Calculated properties

According to DFT (LDA), F10Pb3Sn (Pmmm, #47) has a hole conductivity effective mass (directional harmonic mean) of 1.574 m_e.

At the DFT (LDA) level, CdClCsI2 (Pmmm, #47) (+1% biaxial strain in (010), no Poisson relaxation) shows a hole conductivity effective mass (directional harmonic mean) of 0.628 m_e.

At the DFT-PBE level, HfO2PbS (P4/mmm, #123) (at 10 gigapascals) (remark: doubtful) shows a hole conductivity effective mass (directional harmonic mean) of 0.282 m_e.

At the DFT-PBEsol level, Al4Mg3N8Zn3 (C2, #5) (+1.5% uniaxial strain parallel to [010]) (remark: doubtful) shows a hole conductivity effective mass (directional harmonic mean) of 1.171 m_e.

At the rev-vdW-DF2 level, ordered W0.25Mo0.75O3 (Pm, #6) (+4.5% biaxial strain in (001), no Poisson relaxation) shows a hole conductivity effective mass (directional harmonic mean) of 2.184 m_e, an E_strain of 36.47 meV per atom and a mean in-plane normal stress in the tension-positive convention of 8.930 GPa.

According to DFT (LDA), rock-salt AgCl (Fm-3m) (+0.75% uniaxial strain along [110]) (remark: doubtful) has a hole conductivity effective mass (directional harmonic mean) of 0.623 m_e.

At the DFT (r2SCAN) level, Bi2BrCd2IS4 (Cm, #8) (+2.4% biaxial strain parallel to (001)) shows a hole conductivity effective mass (directional harmonic mean) of 1.177 m_e, an E_strain of 5.708 meV per atom and a mean in-plane normal stress in the tension-positive convention of 1.466 GPa.

According to DFT-PBEsol, GeSi5N8 (Pm) has a hole conductivity effective mass (directional harmonic mean) of 1.065 m_e.

According to AM05, Cd2O6SiSn (R3, #146) (-2.4% biaxial strain parallel to (10-10)) (remark: doubtful) has a hole conductivity effective mass (directional harmonic mean) of 2.048 m_e.

At the DFT-PBE level, ordered Cd0.5Zn0.5Te (P3m1, #156) (-2% uniaxial strain parallel to [11-20]) shows a hole conductivity effective mass (directional harmonic mean) of 0.174 m_e, an E_strain of 2.006 meV per atom and a uniaxial stress (tension positive) of -0.919 GPa.

At the DFT-PBEsol level, Mg2O6SiTi (R3, #146) (-1.2% uniaxial strain parallel to [11-20]) (remark: doubtful) shows a hole conductivity effective mass (directional harmonic mean) of 1.911 m_e.

According to DFT-PBE, LaHfTaO6 (P312) has a hole conductivity effective mass (directional harmonic mean) of 2.148 m_e.

According to DFT (r2SCAN), BaO6PbZr2 (I-42m, #121) has a hole conductivity effective mass (directional harmonic mean) of 1.217 m_e.

At the DFT-PBEsol level, CdN2Si (Cm, #8) (in the unit cell of MnSiN2) shows a hole conductivity effective mass (directional harmonic mean) of 0.210 m_e.

Measurements on unstrained AlSb (F-43m) find a hole mass of 0.39 m_e. At the DFT-PBE level, zinc-blende AlSb (+2.4% biaxial strain parallel to (111)) shows a hole conductivity effective mass (directional harmonic mean) of 0.148 m_e, an E_strain of 11.11 meV per atom and a mean in-plane normal stress in the tension-positive convention of 2.443 GPa.

At the DFT-PBEsol level, ordered InP0.75As0.25 (Cm, #8) (remark: doubtful: the gap is so narrow that the bands may be inverted) shows a hole conductivity effective mass (directional harmonic mean) of 0.068 m_e.